{"formula": "MgY2Rh3(10-10) surface", "sg": "P-3m1, No. 164", "case": "12.1 Å slab", "xc": "rev-vdW-DF2", "remark": "doubtful", "density of states N(E) averaged over approximately EF ± 0.2 eV [states/eV per atom]": 0.391}
{"formula": "Y2TeS(11-20) surface", "sg": "R3m, No. 160", "case": "5.9 Å slab", "xc": "DFT (PBEsol)", "density of states N(E) averaged over approximately EF ± 0.2 eV [states/eV per atom]": 0.656}
{"formula": "TiNbMo5", "sg": "Fmm2", "case": "(100) surface, 7.9 Å film", "xc": "r2SCAN meta-GGA", "density of states N(E) averaged over approximately EF ± 0.2 eV [states/eV per atom]": 1.026}
{"formula": "Mg2LaAu4Zn(10-10) surface", "sg": "R-3m, No. 166", "case": "3.9 Å slab", "xc": "DFT (PBEsol)", "density of states N(E) averaged over approximately EF ± 0.2 eV [states/eV per atom]": 0.472}
{"formula": "Zr2InAl(110) surface", "sg": "P4/mmm, No. 123", "case": "4.3 Å slab", "xc": "DFT-LDA", "density of states N(E) averaged over approximately EF ± 0.2 eV [states/eV per atom]": 1.891}
{"formula": "Nb3V3Pt2(10-10) surface", "sg": "R32, No. 155", "case": "4.0 Å slab", "xc": "HSE06 hybrid DFT", "density of states N(E) averaged over approximately EF ± 0.2 eV [states/eV per atom]": 0.564}
{"formula": "Mg3Zr2(10-11) surface", "sg": "R-3m, No. 166", "case": "11.0 Å slab", "xc": "v2-sregTM", "density of states N(E) averaged over approximately EF ± 0.2 eV [states/eV per atom]": 0.856}
{"formula": "V2Se3", "sg": "C2/m", "xc": "rVV10", "density of states N(E) averaged over approximately EF ± 0.2 eV [states/eV per atom]": 0.471}
{"formula": "MnP-type RhGe(001) surface", "case": "9.7 Å slab", "xc": "r2SCAN meta-GGA", "density of states N(E) averaged over approximately EF ± 0.2 eV [states/eV per atom]": 0.513}
{"formula": "YScTe(100) surface", "sg": "P4/nmm, No. 129", "case": "12.6 Å slab", "xc": "HSE06 hybrid DFT", "density of states N(E) averaged over approximately EF ± 0.2 eV [states/eV per atom]": 0.595}
{"formula": "Ir3Si2(11-20) surface", "sg": "P-3m1, No. 164", "case": "4.0 Å slab", "xc": "r2SCAN meta-GGA", "density of states N(E) averaged over approximately EF ± 0.2 eV [states/eV per atom]": 0.831}
{"formula": "Ti4Ni2P3(010) surface", "sg": "Amm2, No. 38", "case": "16.1 Å slab", "xc": "HSEsol", "density of states N(E) averaged over approximately EF ± 0.2 eV [states/eV per atom]": 0.427}
{"formula": "Ca2LaAg2Ge2(11-20) surface", "sg": "R-3m, No. 166", "case": "11.4 Å slab", "xc": "r2SCAN+SOC", "density of states N(E) averaged over approximately EF ± 0.2 eV [states/eV per atom]": 0.447}
{"formula": "MgRhCuSn(110) surface", "sg": "F-43m, No. 216", "case": "6.7 Å slab", "xc": "HSE06 hybrid DFT", "remark": "doubtful", "density of states N(E) averaged over approximately EF ± 0.2 eV [states/eV per atom]": 0.385}
{"formula": "RhAl8", "sg": "I4/mmm, No. 139", "xc": "rev-vdW-DF2", "density of states N(E) averaged over approximately EF ± 0.2 eV [states/eV per atom]": 0.477}
{"formula": "Ti3Mo2Zn", "case": "(101) slab, slab thickness ca. 9 Å, Miller indices {310} in the underlying cubic lattice, Nb substitution at the outermost Ti positions", "xc": "SCAN+rVV10", "density of states N(E) averaged over approximately EF ± 0.2 eV [states/eV per atom]": 1.026}